CrOCl (I4/m) was studied in r²SCAN+rVV10, where its largest atomic moment equals 2.36 μB, its magnetisation equals 0.78 T and its lead of parallel spins over the best other order equals 5.8 meV per magnetic atom. Within HSE06, FrBaF3 (Pnma) is found to have a calculated band gap of 7.3 eV.